Calculated properties

| Formula | Case | Method | Remark | Result |
|---|---|---|---|---|
| amorphous Si2N2O | reaction Si-N + H2S → Si-SH + H-N of one molecule with one Si-N bond, at one 1.72 Å bond picked for a low transition state, with the attacked Si bonded to 1 O and 3 N, and the leaving N to 3 Si at angles of 87° and 122° to the bond | PBE0-D3(BJ) on r2SCAN+rVV10 geometries | a learned potential made the glass; the attacked bond doesn't fully break | computed gap of the cell at Γ (at the transition state) 4.84 eV; computed gap of the cell at Γ (in the product) 4.99 eV |
| amorphous hydrogenated silicon carbonitride (a-SiCN:H) containing 21 at.% hydrogen (Si$_{46}$N$_{32}$C$_{26}$H$_{28}$ model) | reaction Si-N + HCl → Si-Cl + H-N of one molecule with one Si-N bond, at one 1.71 Å bond picked for a low transition state and as typical, with the attacked Si bonded to 1 H and 3 N, and the leaving N to 1 H and 2 Si at angles of 92° and 131° to the bond | PBE0-D3(BJ) on r2SCAN+rVV10 geometries | the glass is a bond-switching model; this glass's gap and easiest reactions may be those of defects; the attacked bond doesn't fully break | computed gap of the cell at Γ (in the product) 3.14 eV |
| ZnSnO$_{3}$ (amorphous) | reaction Zn-O + H2 → Zn-H + H-O of one molecule with one Zn-O bond, at a representative 2.07 Å Zn–O bond, attacked Zn coordinated by 4 O, leaving O by 3 Zn and 1 Sn at 80°, 109° and 125° to the bond | PBE0-D3(BJ) on r2SCAN+rVV10 geometries | a learned potential made the glass; reducing the cations instead may be far more favourable; a higher saddle may lie on the way | computed gap of the cell at Γ (at the transition state) 3.00 eV |
| HfAl$_{2}$O$_{5}$ (amorphous) | reaction Al-O + H2 → Al-H + H-O of one molecule with one Al-O bond, at a representative 1.79 Å Al–O bond, attacked Al coordinated by 4 O, leaving O by 2 Al and 2 Hf at 107°, 109° and 110° to the bond | PBE0-D3(BJ) on r2SCAN+rVV10 geometries | a learned potential made the glass | computed gap of the cell at Γ (before the molecule comes) 6.43 eV; computed gap of the cell at Γ (with the molecule beside it, before it reacts) 6.39 eV |
| Si$_{4}$O$_{5}$N$_{2}$ (amorphous) | reaction Si-N + HCl → Si-Cl + H-N of one molecule with one Si-N bond, one typical site, r(Si–N) = 1.73 Å, CN of attacked Si = 2 O + 2 N, CN of leaving N = 3 Si, θ(Si–N–Si) = 123°, 125° from the reacting bond | PBE0-D3(BJ) on r2SCAN+rVV10 geometries | a learned potential made the glass; the attacked bond doesn't fully break | computed gap of the cell at Γ (in the product) 6.06 eV |
| amorphous La2Si2O7 | reaction Si-O + CH3OH → Si-OCH3 + H-O of one molecule with one Si-O bond, at one 1.63 Å bond picked for a low transition state and for a low product, with the attacked Si bonded to 4 O, and the leaving O to 1 Si and 2 La at angles of 100° and 130° to the bond | PBE0-D3(BJ) on r2SCAN+rVV10 geometries | a learned potential made the glass | computed gap of the cell at Γ (before the molecule comes) 6.59 eV; computed gap of the cell at Γ (with the molecule beside it, before it reacts) 6.76 eV; computed gap of the cell at Γ (in the product) 6.89 eV |
| Hf$_{2}$Si$_{2}$O$_{5}$N$_{2}$ (amorphous) | reaction Si-N + HBr → Si-Br + H-N of one molecule with one Si-N bond, at one 1.78 Å bond picked for a low product and as typical, with the attacked Si bonded to 3 O and 1 N, and the leaving N to 3 Si at angles of 116° and 120° to the bond | PBE0-D3(BJ) on r2SCAN+rVV10 geometries | a learned potential made the glass | computed gap of the cell at Γ (before the molecule comes) 4.96 eV; computed gap of the cell at Γ (with the molecule beside it, before it reacts) 4.96 eV |
| amorphous MgSiO3 | reaction Mg-O + H2 → Mg-H + H-O of one molecule with one Mg-O bond, at one 1.99 Å bond picked as typical, with the attacked Mg bonded to 5 O, and the leaving O to 1 Si and 2 Mg at angles of 121° and 145° to the bond | PBE0-D3(BJ) on r2SCAN+rVV10 geometries | a learned potential made the glass; the attacked bond doesn't fully break | computed gap of the cell at Γ (in the product) 5.27 eV |
| GeSe$_{2}$ (amorphous) | reaction Ge-Se + HF → Ge-F + H-Se of one molecule with one Ge-Se bond, for one 2.4 Å Ge–Se bond selected for low product energy, attacked Ge coordinated by 4 Se, leaving Se by 2 Ge, Ge–Se–Ge angle 79° | PBE0-D3(BJ) on r2SCAN+rVV10 geometries | a learned potential made the glass | computed gap of the cell at Γ (before the molecule comes) 2.39 eV; computed gap of the cell at Γ (with the molecule beside it, before it reacts) 2.39 eV; computed gap of the cell at Γ (in the product) 2.39 eV |
| B/P co-doped amorphous silica (3 B and 2 P per 14 Si, Si$_{28}$B$_{6}$P$_{4}$O$_{75}$ supercell) | reaction P-O + H2S → P-SH + H-O of one molecule with one P-O bond, scissile P–O bond of 1.57 Å, picked for low TS and product energy, attacked P bound to 4 O, leaving O bound to 1 P and 1 Si at an angle of 151° to the bond | PBE0-D3(BJ) on r2SCAN+rVV10 geometries | the glass is a bond-switching model | computed gap of the cell at Γ (before the molecule comes) 7.81 eV; computed gap of the cell at Γ (with the molecule beside it, before it reacts) 5.95 eV; computed gap of the cell at Γ (in the product) 7.18 eV |
| sp²-bonded a-BN | reaction B-N + H2S → B-SH + H-N of one molecule with one B-N bond, one bond selected for low E$_{TS}$, r = 1.41 Å, CN(attacked B) = 3 N, CN(leaving N) = 3 B, θ(B–N–B) = 112° and 123° relative to the bond | PBE0-D3(BJ) on r2SCAN+rVV10 geometries | the glass is a bond-switching model; the attacked bond doesn't fully break | computed gap of the cell at Γ (in the product) 4.06 eV |
| Al$_{3}$O$_{3}$N (amorphous) | reaction Al-O + HBr → Al-Br + H-O of one molecule with one Al-O bond, one typical 1.79 Å Al–O bond, bonded neighbours: 2 O and 2 N for the target Al, 3 Al for the outgoing O, whose back-bonds lie at 119° and 139° to the bond | PBE0-D3(BJ) on r2SCAN+rVV10 geometries | a learned potential made the glass; the molecule falls apart with no barrier | computed gap of the cell at Γ (in the product) 5.30 eV |
| LaAlO$_{3}$ (amorphous) | reaction La-O + CH3OH → La-OCH3 + H-O of one molecule with one La-O bond, one typical reaction site, bond length 2.64 Å, first shell of the attacked La: 7 O, of the leaving O: 2 Al and 1 La at 92° and 113° to the bond | PBE0-D3(BJ) on r2SCAN+rVV10 geometries | a learned potential made the glass; the attacked bond doesn't fully break | computed gap of the cell at Γ (at the transition state) 5.92 eV; computed gap of the cell at Γ (in the product) 5.89 eV |
| SnO$_{2}$ (amorphous) | reaction Sn-O + H2 → Sn-H + H-O of one molecule with one Sn-O bond, one bond selected for low E$_{TS}$, r = 2.05 Å, CN(attacked Sn) = 5 O, CN(leaving O) = 3 Sn, θ(Sn–O–Sn) = 102° and 131° relative to the bond | PBE0-D3(BJ) on r2SCAN+rVV10 geometries | a learned potential made the glass; reducing the cations instead may be far more favourable; the H passes by way of another atom; the attacked bond doesn't fully break | computed gap of the cell at Γ (at the transition state) 3.32 eV |
| ZrO$_{2}$ (amorphous) | reaction Zr-O + HBr → Zr-Br + H-O of one molecule with one Zr-O bond, one scissile bond of 1.96 Å selected for a low-lying transition state, with 6 O around the target Zr and 2 Zr around the leaving O, whose other bond is at 146° to it | PBE0-D3(BJ) on r2SCAN+rVV10 geometries | a learned potential made the glass | computed gap of the cell at Γ (before the molecule comes) 6.01 eV; computed gap of the cell at Γ (with the molecule beside it, before it reacts) 5.75 eV; computed gap of the cell at Γ (at the transition state) 5.67 eV; computed gap of the cell at Γ (in the product) 5.43 eV |
| amorphous hydrogenated silicon-rich nitride (SiN:H) with 13 atomic percent hydrogen (simulation cell Si$_{52}$N$_{56}$H$_{16}$) | reaction Si-H + HBr → Si-Br + H2 of one molecule with one Si-H bond, single site chosen for low TS energy, bond length: 1.48 Å, attacked Si coordination: 1 H + 3 N, leaving H coordination: 1 Si | r2SCAN+rVV10 | the glass is a bond-switching model | computed gap of the cell at Γ (before the molecule comes) 2.65 eV; computed gap of the cell at Γ (with the molecule beside it, before it reacts) 2.65 eV; computed gap of the cell at Γ (at the transition state) 2.58 eV; computed gap of the cell at Γ (in the product) 2.62 eV |
| GeSe (amorphous) | reaction Ge-Se + HCl → Ge-Cl + H-Se of one molecule with one Ge-Se bond, attack on Ge bonded to 4 Se, cleaving one typical 2.4 Å bond to Se that bridges 2 Ge at 98° | PBE0-D3(BJ) on r2SCAN+rVV10 geometries | a learned potential made the glass; the highest of 2 saddles; a higher saddle may lie on the way | computed gap of the cell at Γ (at the transition state) 1.73 eV |
| TeO$_{2}$ (amorphous) | reaction Te-O + NH3 → Te-NH2 + H-O of one molecule with one Te-O bond, at one 1.84 Å bond picked for a low transition state, with the attacked Te bonded to 4 O, and the leaving O to 1 Te | PBE0-D3(BJ) on r2SCAN+rVV10 geometries | a learned potential made the glass | computed gap of the cell at Γ (before the molecule comes) 4.68 eV; computed gap of the cell at Γ (with the molecule beside it, before it reacts) 4.53 eV |
| TiSi$_{2}$O$_{6}$ (amorphous) | reaction Si-O + NH3 → Si-NH2 + H-O of one molecule with one Si-O bond, for one 1.66 Å Si–O bond chosen for a low-energy transition state, attacked Si bonded to 4 O, leaving O bonded to 1 Si and 1 Ti with a bond angle of 142° | r2SCAN+rVV10 | a learned potential made the glass; the highest of 2 saddles | computed gap of the cell at Γ (at the transition state) 3.73 eV |
| CaMgSi$_{2}$O$_{6}$ (amorphous) | reaction Mg-O + NH3 → Mg-NH2 + H-O of one molecule with one Mg-O bond, at one 2.01 Å bond picked for a low transition state, with the attacked Mg bonded to 4 O, and the leaving O to 1 Si, 2 Mg and 1 Ca at angles of 87°, 113° and 126° to the bond | PBE0-D3(BJ) on r2SCAN+rVV10 geometries | a learned potential made the glass | computed gap of the cell at Γ (before the molecule comes) 6.59 eV; computed gap of the cell at Γ (with the molecule beside it, before it reacts) 6.60 eV; computed gap of the cell at Γ (at the transition state) 6.16 eV; computed gap of the cell at Γ (in the product) 5.43 eV |
| Ta$_{3}$N$_{5}$ (amorphous) | reaction Ta-N + HBr → Ta-Br + H-N of one molecule with one Ta-N bond, one bond selected for low E$_{TS}$, r = 2.06 Å, CN(attacked Ta) = 6 N, CN(leaving N) = 3 Ta, θ(Ta–N–Ta) = 103° and 119° relative to the bond | PBE0-D3(BJ) on r2SCAN+rVV10 geometries | a learned potential made the glass; the molecule falls apart with no barrier; the attacked bond doesn't fully break | computed gap of the cell at Γ (in the product) 2.99 eV |
| GeS$_{2}$ (amorphous) | reaction Ge-S + H2 → Ge-H + H-S of one molecule with one Ge-S bond, for one 2.14 Å Ge–S bond selected for low product energy, attacked Ge coordinated by 3 S, leaving S by 2 Ge, Ge–S–Ge angle 104° | PBE0-D3(BJ) on r2SCAN+rVV10 geometries | a learned potential made the glass; the attacked bond doesn't fully break | computed gap of the cell at Γ (at the transition state) 2.75 eV; computed gap of the cell at Γ (in the product) 3.24 eV |
| BSG dielectric containing four boron atoms per 15 silicon atoms (represented by Si$_{30}$B$_{8}$O$_{72}$) | reaction B-O + H2 → B-H + H-O of one molecule with one B-O bond, for one 1.37 Å B–O bond chosen for a low-energy transition state, attacked B bonded to 3 O, leaving O bonded to 1 B and 1 Si with a bond angle of 125° | PBE0-D3(BJ) on r2SCAN+rVV10 geometries | the glass is a bond-switching model | computed gap of the cell at Γ (before the molecule comes) 8.24 eV; computed gap of the cell at Γ (with the molecule beside it, before it reacts) 8.29 eV |
| amorphous SiOC (9 at.% C, no H, modeled as Si$_{42}$C$_{10}$O$_{64}$) | reaction Si-C + HBr → Si-Br + H-C of one molecule with one Si-C bond, at one 1.88 Å Si–C bond selected for a low transition-state energy, attacked Si coordinated by 2 O and 2 C, leaving C by 4 Si at 87°, 109° and 139° to that bond | r2SCAN+rVV10 | the glass is a bond-switching model | computed gap of the cell at Γ (before the molecule comes) 5.29 eV; computed gap of the cell at Γ (with the molecule beside it, before it reacts) 5.30 eV; computed gap of the cell at Γ (at the transition state) 3.15 eV; computed gap of the cell at Γ (in the product) 4.45 eV |
| methylated silica glass (SiCOH) with three Si atoms per methyl group (simulation cell Si$_{30}$C$_{10}$O$_{55}$H$_{30}$) | reaction Si-CH3 + H2S → Si-SH + CH4 of one molecule with one Si-CH3 bond, one bond chosen as representative, 1.83 Å long, coordination 3 O + 1 C at the attacked Si and 3 H + 1 Si at the leaving C, angles to the bond at that C 110°, 111°, 112° | r2SCAN+rVV10 | the glass is a bond-switching model | computed gap of the cell at Γ (before the molecule comes) 6.27 eV; computed gap of the cell at Γ (with the molecule beside it, before it reacts) 4.78 eV; computed gap of the cell at Γ (at the transition state) 4.33 eV; computed gap of the cell at Γ (in the product) 5.21 eV |
| amorphous HfSiO4 | reaction Si-O + CH3OH → Si-OCH3 + H-O of one molecule with one Si-O bond, at one 1.59 Å bond picked for a low product, with the attacked Si bonded to 4 O, and the leaving O to 1 Si and 1 Hf at an angle of 103° to the bond | PBE0-D3(BJ) on r2SCAN+rVV10 geometries | a learned potential made the glass | computed gap of the cell at Γ (before the molecule comes) 6.71 eV; computed gap of the cell at Γ (with the molecule beside it, before it reacts) 6.63 eV; computed gap of the cell at Γ (in the product) 6.68 eV |
| amorphous Sc2O3 | reaction Sc-O + HF → Sc-F + H-O of one molecule with one Sc-O bond, at one 2.03 Å bond picked as typical, with the attacked Sc bonded to 6 O, and the leaving O to 4 Sc at angles of 92°, 98° and 119° to the bond | r2SCAN+rVV10 | a learned potential made the glass | computed gap of the cell at Γ (before the molecule comes) 4.40 eV |
| PSG with a 1:8 P:Si atomic ratio (modeled as Si$_{32}$P$_{4}$O$_{74}$) | reaction P-O + CH3OH → P-OCH3 + H-O of one molecule with one P-O bond, for one 1.58 Å P–O bond chosen for a low-energy transition state, attacked P bonded to 4 O, leaving O bonded to 1 P and 1 Si with a bond angle of 137° | r2SCAN+rVV10 | the glass is a bond-switching model; the highest of 2 saddles; the H passes by way of another atom; a higher saddle may lie on the way | computed gap of the cell at Γ (at the transition state) 5.30 eV |
| InGaZnO$_{4}$ (amorphous) | reaction Zn-O + H2S → Zn-SH + H-O of one molecule with one Zn-O bond, zinc–oxygen bond of 1.92 Å taken as representative, attacked zinc with 4 O neighbours, leaving oxygen bonded to 1 Ga, 1 Zn and 1 In at 110° and 113° to the bond | PBE0-D3(BJ) on r2SCAN+rVV10 geometries | a learned potential made the glass | computed gap of the cell at Γ (before the molecule comes) 3.24 eV; computed gap of the cell at Γ (with the molecule beside it, before it reacts) 2.68 eV; computed gap of the cell at Γ (at the transition state) 2.62 eV; computed gap of the cell at Γ (in the product) 3.24 eV |